DFT results

Task: estimate the HSE12s result for a (110) slab of FeAs4 [C2/m, monoclinic] (slab thickness = 10.5 Å).
Answer: theoretical E_gap 0.31 eV

Task: estimate the hybrid DFT (HSE06) result for a slab model of the (010) surface of Ru3Ga2Al (film thickness ~13 Å, {110}-oriented with respect to the parent cubic axes, Ge in place of the outermost Ga).
Answer: theoretical E_gap 0.00 eV

Task: estimate the hybrid DFT (HSE06) result for a (0001) slab of Co4Ni3 [P6_3/m, hexagonal] (slab thickness = 5.9 Å).
Answer: theoretical E_gap 0.00 eV

Q: What does HISS give for a (11-20) slab of HfTa2NbC4 [R3m, rhombohedral] (slab thickness = 7.9 Å)?
A: The theoretical E_gap is 0.00 eV.

Q: What does PBEsol+D3(BJ) give for BaAu2GeTe4 [I222, orthorhombic]?
A: The theoretical E_gap is 0.15 eV.

Task: estimate the DFT (r2SCAN) result for Zr2Ru2Ir3Rh [Fmmm].
Answer: theoretical E_gap 0.00 eV

Q: What does LDA (VWN) give for YbPd2Pt [P4/mmm, tetragonal]?
A: The theoretical E_gap is 0.00 eV.

Q: What does hybrid DFT (HSE06) give for a (100) slab of SrNi2Ga2 [P4/nmm, tetragonal] (slab thickness = 8.4 Å)?
A: The theoretical E_gap is 0.00 eV.

Task: estimate the HISS+SOC result for the (110) surface of MgHfNiZn [F-43m] (4.4 Å film).
Answer: theoretical E_gap 0.00 eV

Task: estimate the DFT (r2SCAN) result for a (001) slab of TiGa [I4_1/amd, tetragonal] (slab thickness = 4.8 Å).
Answer: theoretical E_gap 0.00 eV

Q: What does mBEEF give for Pd12AlCd3 [Im-3m]?
A: The theoretical E_gap is 0.00 eV.

Task: estimate the PBEsol+DMFT result for the (11-20) surface of AuCrTe2 [R-3m] (5.9 Å film).
Answer: theoretical E_gap 0.00 eV